the gas-phase reaction ZnHMe → ZnMe + H | a collision-limit estimate on CCSD(T)//PBE0-D3(BJ) (remark: not checked against measurements) | upper bound on log10(k∞/s⁻¹) at 200 °C: -21.0 | upper bound on log10(k∞/s⁻¹) at 300 °C: -14.4 | upper bound on log10(k∞/s⁻¹) at 400 °C: -9.8